{"compound": "monoclinic UO8P2", "space_group": "C2/m, #12", "method": "r²SCAN+rVV10", "zz component of the U electric-field-gradient tensor in its principal axis system [×10²¹ V/m²]": -59.9, "EFG asymmetry parameter η at the U site": 0.74}
{"compound": "monoclinic HfAcCsS4", "space_group": "P21/m, #11", "method": "r²SCAN+rVV10", "zz component of the Hf electric-field-gradient tensor in its principal axis system [×10²¹ V/m²]": -18.6, "EFG asymmetry parameter η at the Hf site": 0.21, "magnitude of C_Q(Hf) [MHz]": 1512, "highest-frequency Hf NQR line [MHz]": 323}
{"compound": "monoclinic OsLu2LiO6", "space_group": "P21/c, #14", "method": "r2SCAN meta-GGA", "zz component of the Li electric-field-gradient tensor in its principal axis system [×10²¹ V/m²]": 0.065, "EFG asymmetry parameter η at the Li site": 0.48, "magnitude of C_Q(Li) [MHz]": 0.063, "highest-frequency Li NQR line [MHz]": 0.033, "zz component of the Lu electric-field-gradient tensor in its principal axis system [×10²¹ V/m²]": -21.4, "EFG asymmetry parameter η at the Lu site": 0.81}
{"compound": "orthorhombic Au6La5Sr", "space_group": "Cmmm, #65", "method": "r2SCAN meta-GGA", "zz component of the Sr electric-field-gradient tensor in its principal axis system [×10²¹ V/m²]": -0.70, "EFG asymmetry parameter η at the Sr site": 0.37, "magnitude of C_Q(Sr) [MHz]": 5.14, "highest-frequency Sr NQR line [MHz]": 0.847}